Relaxed structures from a DFT study of Co at the Σ3 (111)[1-10] symmetric tilt grain boundary in fcc Ir

They can include metastable forms and reference structures, such as a clean host or a free molecule. Learned potentials proposed many of the starting structures, and made any amorphous part.

A periodic cell (CoIr143, net moment 2.9 μB), relaxed in r2SCAN with the first 12 atoms held:
144
Lattice="8.1564 -4.7091 0 8.1564 4.7091 0 0 0 26.646" pbc="T T T"
Ir 6.118 -3.532 0
Ir 8.836 -3.532 0
Ir 2.04 -1.177 0
Ir 4.758 -1.177 0
Ir 7.477 -1.177 0
Ir 10.196 -1.177 0
Ir 12.914 -1.177 0
Ir 3.399 1.177 0
Ir 6.117 1.177 0
Ir 8.836 1.177 0
Ir 11.555 1.177 0
Ir 7.477 3.532 0
Ir 7.478 -4.317 2.23
Ir 3.4 -1.963 2.232
Ir 6.119 -1.963 2.232
Ir 8.838 -1.963 2.23
Ir 11.556 -1.963 2.232
Ir 2.04 0.392 2.23
Ir 4.759 0.392 2.232
Ir 7.478 0.392 2.232
Ir 10.197 0.392 2.232
Ir 12.915 0.392 2.232
Ir 6.119 2.746 2.232
Ir 8.837 2.746 2.232
Ir 4.759 -2.747 4.441
Ir 7.478 -2.748 4.441
Ir 10.196 -2.748 4.441
Ir 0.681 -0.393 4.441
Ir 3.401 -0.394 4.443
Ir 6.118 -0.393 4.441
Ir 8.837 -0.392 4.442
Ir 11.556 -0.393 4.441
Ir 14.274 -0.394 4.442
Ir 4.759 1.962 4.442
Ir 7.478 1.962 4.441
Ir 10.196 1.962 4.442
Ir 6.12 -3.533 6.665
Ir 8.838 -3.533 6.668
Ir 2.041 -1.178 6.664
Ir 4.762 -1.18 6.671
Ir 7.479 -1.179 6.665
Ir 10.197 -1.179 6.664
Ir 12.914 -1.18 6.671
Ir 3.4 1.176 6.664
Ir 6.12 1.176 6.665
Ir 8.838 1.179 6.671
Ir 11.557 1.176 6.665
Ir 7.478 3.532 6.664
Ir 7.481 -4.317 8.892
Ir 3.399 -1.963 8.891
Ir 6.119 -1.963 8.888
Ir 8.839 -1.965 8.892
Ir 11.559 -1.963 8.888
Ir 2.041 0.391 8.892
Ir 4.759 0.393 8.891
Ir 7.478 0.389 8.891
Ir 10.2 0.389 8.891
Ir 12.918 0.393 8.891
Ir 6.123 2.745 8.891
Ir 8.839 2.744 8.888
Ir 7.49 -2.755 11.116
Ir 10.187 -2.754 11.115
Ir 4.763 -2.746 11.101
Ir 0.682 -0.381 11.115
Ir 3.393 -0.389 11.102
Ir 6.12 -0.397 11.1
Ir 8.838 -0.403 11.102
Ir 11.557 -0.398 11.1
Ir 14.284 -0.389 11.102
Ir 4.757 1.963 11.101
Ir 7.482 1.963 11.1
Ir 10.194 1.963 11.101
Ir 6.138 -3.538 13.322
Co 8.84 -3.535 13.323
Ir 2.037 -1.161 13.323
Ir 4.76 -1.178 13.322
Ir 7.493 -1.192 13.322
Ir 10.186 -1.192 13.322
Ir 12.919 -1.178 13.322
Ir 3.384 1.171 13.323
Ir 6.122 1.177 13.322
Ir 8.839 1.174 13.322
Ir 11.557 1.174 13.322
Ir 7.485 3.547 13.322
Ir 7.491 -2.755 15.53
Ir 10.188 -2.755 15.53
Ir 4.764 -2.747 15.544
Ir 0.683 -0.382 15.53
Ir 3.394 -0.39 15.543
Ir 6.121 -0.398 15.544
Ir 8.839 -0.403 15.543
Ir 11.558 -0.398 15.545
Ir 14.285 -0.39 15.543
Ir 4.758 1.962 15.544
Ir 7.483 1.963 15.545
Ir 10.195 1.962 15.544
Ir 7.48 -4.317 17.754
Ir 6.119 -1.963 17.757
Ir 8.838 -1.965 17.753
Ir 11.558 -1.963 17.758
Ir 2.04 0.392 17.753
Ir 4.758 0.394 17.754
Ir 7.477 0.39 17.754
Ir 10.198 0.389 17.754
Ir 12.917 0.394 17.754
Ir 6.122 2.746 17.754
Ir 8.838 2.745 17.758
Ir 11.554 2.746 17.754
Ir 6.12 -3.533 19.981
Ir 8.838 -3.533 19.977
Ir 2.041 -1.178 19.981
Ir 4.762 -1.18 19.974
Ir 7.479 -1.179 19.981
Ir 10.197 -1.178 19.981
Ir 12.914 -1.18 19.974
Ir 3.4 1.176 19.981
Ir 6.119 1.176 19.981
Ir 8.838 1.179 19.974
Ir 11.557 1.176 19.98
Ir 7.478 3.531 19.981
Ir 4.76 -2.748 22.204
Ir 7.479 -2.748 22.204
Ir 10.197 -2.748 22.204
Ir 0.681 -0.393 22.204
Ir 3.401 -0.394 22.203
Ir 6.119 -0.393 22.204
Ir 8.838 -0.392 22.203
Ir 11.557 -0.394 22.204
Ir 14.274 -0.394 22.203
Ir 4.76 1.961 22.204
Ir 7.479 1.961 22.204
Ir 10.197 1.961 22.204
Ir 7.477 -4.316 24.415
Ir 3.399 -1.962 24.414
Ir 6.118 -1.962 24.414
Ir 8.836 -1.963 24.415
Ir 11.555 -1.962 24.415
Ir 2.039 0.393 24.416
Ir 4.758 0.392 24.414
Ir 7.477 0.392 24.414
Ir 10.196 0.392 24.414
Ir 12.915 0.392 24.414
Ir 6.118 2.747 24.414
Ir 8.836 2.747 24.415

A periodic cell (CoIr143, net moment 2.8 μB), relaxed in r2SCAN with the first 12 atoms held:
144
Lattice="8.1564 -4.7091 0 8.1564 4.7091 0 0 0 26.646" pbc="T T T"
Ir 6.118 -3.532 0
Ir 8.836 -3.532 0
Ir 2.04 -1.177 0
Ir 4.758 -1.177 0
Ir 7.477 -1.177 0
Ir 10.196 -1.177 0
Ir 12.914 -1.177 0
Ir 3.399 1.177 0
Ir 6.117 1.177 0
Ir 8.836 1.177 0
Ir 11.555 1.177 0
Ir 7.477 3.532 0
Ir 3.4 -1.963 2.231
Ir 6.118 -1.963 2.231
Ir 8.838 -1.963 2.231
Ir 11.556 -1.963 2.231
Ir 2.041 0.392 2.231
Ir 4.761 0.391 2.232
Ir 7.478 0.392 2.231
Ir 10.197 0.393 2.232
Ir 12.916 0.392 2.231
Ir 15.633 0.391 2.232
Ir 6.119 2.747 2.231
Ir 8.838 2.746 2.231
Ir 4.759 -2.747 4.44
Ir 7.477 -2.748 4.438
Ir 10.197 -2.748 4.442
Ir 0.68 -0.393 4.438
Ir 3.4 -0.393 4.438
Ir 6.122 -0.395 4.446
Ir 8.838 -0.392 4.438
Ir 11.556 -0.392 4.438
Ir 14.272 -0.395 4.446
Ir 4.759 1.961 4.438
Ir 7.478 1.962 4.44
Ir 10.196 1.965 4.446
Ir 6.122 -3.531 6.665
Ir 8.84 -3.532 6.665
Ir 2.041 -1.179 6.662
Ir 4.756 -1.178 6.665
Ir 7.479 -1.178 6.662
Ir 10.198 -1.181 6.665
Ir 12.917 -1.178 6.662
Ir 3.398 1.177 6.665
Ir 6.117 1.179 6.665
Ir 8.838 1.173 6.665
Ir 11.558 1.173 6.665
Ir 7.482 3.532 6.665
Ir 7.487 -4.314 8.894
Ir 6.122 -1.962 8.889
Ir 8.848 -1.969 8.897
Ir 11.55 -1.968 8.895
Ir 2.042 0.4 8.895
Ir 4.754 0.395 8.893
Ir 7.479 0.388 8.889
Ir 10.199 0.383 8.894
Ir 12.918 0.389 8.889
Ir 6.119 2.747 8.889
Ir 8.841 2.746 8.889
Ir 11.556 2.745 8.889
Ir 7.503 -2.749 11.094
Co 10.198 -2.748 11.095
Ir 0.695 -0.373 11.094
Ir 3.389 -0.374 11.094
Ir 6.12 -0.394 11.094
Ir 8.851 -0.415 11.094
Ir 11.546 -0.415 11.094
Ir 14.276 -0.394 11.094
Ir 4.737 1.961 11.094
Ir 7.48 1.962 11.092
Ir 10.198 1.961 11.094
Ir 12.916 1.959 11.092
Ir 6.123 -3.535 13.318
Ir 8.847 -3.529 13.305
Ir 2.043 -1.174 13.312
Ir 4.762 -1.177 13.318
Ir 7.485 -1.182 13.312
Ir 10.199 -1.188 13.305
Ir 12.913 -1.182 13.312
Ir 3.394 1.18 13.304
Ir 6.119 1.174 13.318
Ir 8.842 1.175 13.318
Ir 11.556 1.174 13.318
Ir 7.48 3.532 13.318
Ir 4.76 -2.748 15.546
Ir 7.48 -2.748 15.546
Ir 10.198 -2.748 15.529
Ir 0.683 -0.394 15.545
Ir 3.401 -0.394 15.546
Ir 6.12 -0.394 15.548
Ir 8.839 -0.394 15.546
Ir 11.558 -0.394 15.545
Ir 14.276 -0.394 15.547
Ir 4.76 1.961 15.546
Ir 7.479 1.961 15.546
Ir 10.198 1.961 15.547
Ir 7.479 -4.317 17.757
Ir 3.4 -1.962 17.754
Ir 6.12 -1.963 17.755
Ir 8.839 -1.964 17.756
Ir 11.555 -1.964 17.756
Ir 2.041 0.393 17.756
Ir 4.758 0.392 17.757
Ir 7.479 0.391 17.755
Ir 10.197 0.39 17.757
Ir 12.915 0.391 17.754
Ir 6.118 2.746 17.754
Ir 8.838 2.747 17.754
Ir 6.119 -3.533 19.98
Ir 8.838 -3.533 19.98
Ir 2.041 -1.178 19.98
Ir 4.76 -1.179 19.979
Ir 7.479 -1.178 19.98
Ir 10.197 -1.178 19.98
Ir 12.916 -1.178 19.98
Ir 3.401 1.176 19.981
Ir 6.12 1.176 19.979
Ir 8.838 1.177 19.98
Ir 11.557 1.177 19.979
Ir 7.478 3.53 19.979
Ir 4.759 -2.748 22.204
Ir 7.479 -2.748 22.205
Ir 10.197 -2.748 22.204
Ir 0.681 -0.393 22.205
Ir 3.4 -0.393 22.205
Ir 6.119 -0.393 22.204
Ir 8.838 -0.394 22.205
Ir 11.556 -0.393 22.205
Ir 14.275 -0.394 22.204
Ir 4.759 1.962 22.205
Ir 7.478 1.962 22.204
Ir 10.197 1.962 22.204
Ir 7.477 -4.317 24.415
Ir 3.399 -1.962 24.415
Ir 6.117 -1.962 24.415
Ir 8.836 -1.962 24.415
Ir 11.555 -1.962 24.415
Ir 2.039 0.393 24.415
Ir 4.758 0.393 24.415
Ir 7.477 0.392 24.414
Ir 10.196 0.393 24.415
Ir 12.915 0.393 24.415
Ir 6.118 2.747 24.415
Ir 8.836 2.747 24.415

A slab (CoIr143, net moment 3.1 μB), relaxed in r2SCAN with the first 12 atoms held:
144
Lattice="8.1564 -4.7091 0 8.1564 4.7091 0 0 0 37.32" pbc="T T F"
Ir 6.118 -3.532 19.77
Ir 8.836 -3.532 19.77
Ir 2.04 -1.178 19.77
Ir 4.759 -1.178 19.77
Ir 7.477 -1.178 19.77
Ir 10.196 -1.178 19.77
Ir 12.915 -1.178 19.77
Ir 3.399 1.177 19.77
Ir 6.118 1.177 19.77
Ir 8.837 1.177 19.77
Ir 11.556 1.177 19.77
Ir 7.477 3.531 19.77
Ir 6.117 -3.532 6.502
Ir 8.836 -3.532 6.503
Ir 2.039 -1.178 6.503
Ir 4.758 -1.177 6.502
Ir 7.476 -1.177 6.502
Ir 10.195 -1.177 6.502
Ir 12.914 -1.177 6.502
Ir 3.398 1.177 6.503
Ir 6.117 1.177 6.502
Ir 8.836 1.177 6.502
Ir 11.555 1.177 6.502
Ir 7.476 3.532 6.502
Ir 4.757 -2.747 8.673
Ir 7.476 -2.747 8.673
Ir 10.195 -2.747 8.673
Ir 0.679 -0.392 8.673
Ir 3.398 -0.392 8.673
Ir 6.117 -0.392 8.673
Ir 8.836 -0.392 8.673
Ir 11.555 -0.392 8.673
Ir 14.273 -0.392 8.673
Ir 4.758 1.962 8.673
Ir 7.476 1.962 8.673
Ir 10.195 1.962 8.673
Ir 7.477 -4.317 10.88
Ir 3.399 -1.962 10.88
Ir 6.118 -1.962 10.88
Ir 8.836 -1.962 10.88
Ir 11.555 -1.962 10.88
Ir 2.039 0.392 10.88
Ir 4.758 0.392 10.88
Ir 7.477 0.392 10.88
Ir 10.196 0.392 10.88
Ir 12.915 0.392 10.88
Ir 6.117 2.747 10.88
Ir 8.836 2.747 10.88
Ir 6.118 -3.532 13.108
Ir 8.837 -3.532 13.108
Ir 2.04 -1.178 13.108
Ir 4.758 -1.178 13.108
Ir 7.477 -1.178 13.108
Ir 10.196 -1.178 13.108
Ir 12.915 -1.178 13.108
Ir 3.399 1.177 13.108
Ir 6.118 1.177 13.108
Ir 8.837 1.177 13.108
Ir 11.556 1.177 13.108
Ir 7.478 3.531 13.108
Ir 4.758 -2.747 15.332
Ir 7.476 -2.747 15.332
Ir 10.195 -2.747 15.332
Ir 0.679 -0.392 15.332
Ir 3.398 -0.392 15.332
Ir 6.117 -0.392 15.332
Ir 8.836 -0.392 15.332
Ir 11.555 -0.392 15.332
Ir 14.273 -0.392 15.332
Ir 4.758 1.962 15.332
Ir 7.476 1.962 15.332
Ir 10.195 1.962 15.332
Ir 7.476 -4.316 17.541
Ir 3.398 -1.962 17.541
Ir 6.117 -1.962 17.543
Ir 8.835 -1.962 17.541
Ir 11.555 -1.962 17.541
Ir 2.039 0.392 17.541
Ir 4.758 0.393 17.541
Ir 7.477 0.392 17.543
Ir 10.195 0.392 17.543
Ir 12.914 0.392 17.542
Ir 6.117 2.747 17.543
Ir 8.836 2.747 17.541
Ir 3.397 -1.961 21.998
Ir 6.118 -1.963 22.007
Ir 8.835 -1.96 21.998
Ir 11.552 -1.96 21.998
Ir 2.037 0.394 22.003
Ir 4.756 0.393 21.998
Ir 7.474 0.394 22.001
Ir 10.193 0.397 22.007
Ir 12.912 0.394 22.001
Ir 15.631 0.393 21.998
Ir 6.112 2.746 22.007
Ir 8.833 2.749 21.998
Ir 4.753 -2.745 24.211
Ir 7.475 -2.746 24.208
Ir 10.193 -2.749 24.211
Ir 0.68 -0.39 24.211
Ir 3.394 -0.39 24.211
Ir 6.114 -0.39 24.211
Ir 8.834 -0.394 24.211
Ir 11.553 -0.394 24.21
Ir 14.274 -0.39 24.211
Ir 4.756 1.963 24.207
Ir 7.477 1.964 24.21
Ir 10.194 1.963 24.207
Ir 6.117 -3.531 26.442
Ir 8.842 -3.535 26.445
Ir 2.038 -1.171 26.445
Ir 4.749 -1.172 26.444
Ir 7.475 -1.177 26.442
Ir 10.195 -1.188 26.443
Ir 12.914 -1.178 26.441
Ir 3.393 1.175 26.445
Ir 6.117 1.179 26.442
Ir 8.836 1.177 26.441
Ir 11.554 1.177 26.442
Ir 7.485 3.538 26.443
Ir 7.5 -4.315 28.643
Ir 6.112 -1.959 28.643
Ir 8.846 -1.983 28.643
Ir 11.541 -1.984 28.644
Ir 3.383 -1.94 28.642
Co 2.037 0.394 28.646
Ir 4.731 0.395 28.642
Ir 7.476 0.395 28.639
Ir 10.194 0.39 28.641
Ir 12.912 0.392 28.639
Ir 6.118 2.75 28.641
Ir 8.848 2.77 28.644
Ir 10.193 -2.773 30.787
Ir 4.756 -2.746 30.804
Ir 7.479 -2.749 30.801
Ir 0.701 -0.377 30.787
Ir 3.372 -0.377 30.786
Ir 6.116 -0.391 30.804
Ir 8.834 -0.391 30.805
Ir 11.552 -0.39 30.804
Ir 14.272 -0.391 30.805
Ir 4.752 1.96 30.8
Ir 7.474 1.963 30.804
Ir 10.194 1.969 30.8

A slab (CoIr143, net moment 2 μB), relaxed in r2SCAN with the first 12 atoms held:
144
Lattice="8.1564 -4.7091 0 8.1564 4.7091 0 0 0 37.32" pbc="T T F"
Ir 6.118 -3.532 19.77
Ir 8.836 -3.532 19.77
Ir 2.04 -1.178 19.77
Ir 4.759 -1.178 19.77
Ir 7.477 -1.178 19.77
Ir 10.196 -1.178 19.77
Ir 12.915 -1.178 19.77
Ir 3.399 1.177 19.77
Ir 6.118 1.177 19.77
Ir 8.837 1.177 19.77
Ir 11.556 1.177 19.77
Ir 7.477 3.531 19.77
Ir 6.126 -3.535 6.511
Co 8.836 -3.531 6.518
Ir 2.038 -1.171 6.511
Ir 4.761 -1.179 6.502
Ir 7.483 -1.183 6.511
Ir 10.191 -1.179 6.511
Ir 12.912 -1.179 6.502
Ir 3.392 1.174 6.511
Ir 6.116 1.176 6.502
Ir 8.836 1.18 6.502
Ir 11.555 1.178 6.502
Ir 7.476 3.536 6.511
Ir 7.49 -2.755 8.664
Ir 10.182 -2.755 8.662
Ir 4.761 -2.743 8.675
Ir 0.68 -0.377 8.662
Ir 3.392 -0.389 8.668
Ir 6.115 -0.398 8.675
Ir 8.836 -0.4 8.668
Ir 11.558 -0.397 8.675
Ir 14.28 -0.389 8.668
Ir 4.755 1.967 8.675
Ir 7.482 1.961 8.675
Ir 10.19 1.962 8.675
Ir 7.478 -4.318 10.877
Ir 6.114 -1.96 10.889
Ir 8.837 -1.963 10.877
Ir 11.56 -1.96 10.889
Ir 2.04 0.392 10.878
Ir 4.757 0.396 10.877
Ir 7.475 0.389 10.878
Ir 10.199 0.389 10.878
Ir 12.916 0.395 10.878
Ir 6.122 2.745 10.878
Ir 8.837 2.741 10.889
Ir 11.552 2.745 10.877
Ir 6.119 -3.533 13.11
Ir 8.838 -3.533 13.104
Ir 2.04 -1.178 13.109
Ir 4.761 -1.179 13.104
Ir 7.479 -1.179 13.11
Ir 10.196 -1.179 13.11
Ir 12.914 -1.18 13.104
Ir 3.399 1.176 13.109
Ir 6.119 1.176 13.11
Ir 8.838 1.178 13.104
Ir 11.556 1.176 13.11
Ir 7.478 3.532 13.11
Ir 4.758 -2.747 15.331
Ir 7.478 -2.748 15.333
Ir 10.195 -2.748 15.333
Ir 0.68 -0.392 15.333
Ir 3.4 -0.394 15.329
Ir 6.117 -0.393 15.331
Ir 8.836 -0.391 15.33
Ir 11.555 -0.393 15.332
Ir 14.272 -0.394 15.33
Ir 4.758 1.962 15.332
Ir 7.477 1.962 15.332
Ir 10.196 1.962 15.332
Ir 7.477 -4.317 17.543
Ir 3.398 -1.962 17.541
Ir 6.117 -1.962 17.541
Ir 8.836 -1.963 17.543
Ir 11.555 -1.962 17.542
Ir 2.039 0.392 17.542
Ir 4.758 0.392 17.541
Ir 7.477 0.392 17.541
Ir 10.195 0.392 17.541
Ir 12.915 0.392 17.541
Ir 6.118 2.747 17.541
Ir 8.836 2.747 17.542
Ir 7.474 -4.315 22.001
Ir 3.395 -1.961 22.001
Ir 6.114 -1.961 22.002
Ir 8.833 -1.961 22.001
Ir 11.552 -1.961 22.002
Ir 2.036 0.394 22.001
Ir 4.755 0.394 22.001
Ir 7.473 0.394 22.001
Ir 10.193 0.394 22.001
Ir 12.911 0.394 22.001
Ir 6.114 2.748 22.001
Ir 8.833 2.748 22.002
Ir 4.754 -2.746 24.211
Ir 7.473 -2.746 24.211
Ir 10.192 -2.746 24.211
Ir 0.676 -0.391 24.211
Ir 3.395 -0.391 24.21
Ir 6.114 -0.391 24.211
Ir 8.833 -0.391 24.211
Ir 11.552 -0.391 24.211
Ir 14.27 -0.391 24.211
Ir 4.754 1.963 24.211
Ir 7.473 1.963 24.211
Ir 10.192 1.963 24.211
Ir 8.834 -3.531 26.442
Ir 2.037 -1.177 26.442
Ir 4.755 -1.177 26.442
Ir 7.474 -1.177 26.442
Ir 10.193 -1.177 26.442
Ir 12.912 -1.177 26.442
Ir 3.396 1.178 26.442
Ir 6.115 1.178 26.442
Ir 8.834 1.178 26.442
Ir 11.553 1.178 26.442
Ir 14.271 1.178 26.442
Ir 7.474 3.532 26.442
Ir 6.113 -1.961 28.649
Ir 8.832 -1.961 28.649
Ir 11.551 -1.961 28.649
Ir 2.035 0.394 28.649
Ir 4.754 0.394 28.649
Ir 7.473 0.394 28.649
Ir 10.191 0.394 28.649
Ir 12.91 0.394 28.649
Ir 15.629 0.394 28.649
Ir 6.113 2.748 28.649
Ir 8.832 2.748 28.649
Ir 11.551 2.748 28.649
Ir 7.473 -2.746 30.819
Ir 10.192 -2.746 30.819
Ir 3.395 -0.391 30.82
Ir 6.113 -0.391 30.82
Ir 8.832 -0.391 30.82
Ir 11.551 -0.391 30.82
Ir 14.27 -0.391 30.82
Ir 4.754 1.963 30.82
Ir 7.473 1.963 30.82
Ir 10.191 1.963 30.82
Ir 12.91 1.963 30.82
Ir 8.832 4.318 30.819
